r2SCAN meta-GGA run on Ba5O(AsO4)3 (P63/m) finished: computed band gap Eg = 1.77 eV
r2SCANh run on O12 Sc2 Se4 Sr1 (P-1) finished: computed band gap Eg = 5.41 eV
r2SCAN meta-GGA run on La5 Si2 Te2 (Cmce) finished: computed band gap Eg = 0.00 eV
HSE06 hybrid DFT run on YZr4O9 (P1) finished: computed band gap Eg = 0.96 eV
HSE06 hybrid DFT run on Ca1 O6 Ru1 Sr1 Y1 (P2_1) finished: computed band gap Eg = 2.45 eV
r2SCAN meta-GGA run on TiSi2O6 (C2) finished: computed band gap Eg = 4.80 eV
TASK run on Mg3HgO4 (Pm-3m) finished: computed band gap Eg = 0.00 eV
r2SCAN meta-GGA run on VRu4Ga3 (R-3m) finished: computed band gap Eg = 0.00 eV